triclinic CaTlSbBr$_5$Cl in P1, triclinic was studied in DFT (PBEsol), where its E$_{form}$ equals -1.31 eV per atom. Within r2SCAN meta-GGA, tetragonal K$_2$PtF$_4$ in P4/mmm, tetragonal is found to have an E$_{form}$ of -2.32 eV per atom. rhombohedral Ge$_7$Si$_3$ in R3m, rhombohedral was studied in HSE06 hybrid DFT, where its E$_{form}$ equals 0.02 eV per atom. Within HSE06 hybrid DFT, orthorhombic Pb$_2$Ge$_7$Si in Imm2, orthorhombic is found to have an E$_{form}$ of 0.17 eV per atom. Within HSE06 hybrid DFT, NaZnSb in P63/mmc (remark: doubtful: it includes the strain energy of another functional's geometry) is found to have an E$_{form}$ of -0.39 eV per atom. Within r2SCAN meta-GGA, monoclinic Sn$_2$Ge$_3$ in C2/m, monoclinic is found to have an E$_{form}$ of 0.05 eV per atom. Within r2SCAN+D3(BJ), tetragonal PoGa$_2$Se$_4$ in I4/m, tetragonal is found to have an E$_{form}$ of -0.55 eV per atom. Within DFT (PBEsol), tetragonal MgZnAl in I4mm, tetragonal is found to have an E$_{form}$ of -0.01 eV per atom. Within r2SCAN+SOC, Ti3ZrRu4 in Pmmm is found to have an E$_{form}$ of -0.78 eV per atom. Within rVV10, In2Ga2STe3 in Pm is found to have an E$_{form}$ of -0.36 eV per atom. Within r2SCAN meta-GGA, orthorhombic In$_2$S$_2$Se in Imm2, orthorhombic is found to have an E$_{form}$ of -0.72 eV per atom. trigonal CsLiPtF$_6$ in P312, trigonal was studied in DFT (PBEsol), where its E$_{form}$ equals -2.15 eV per atom.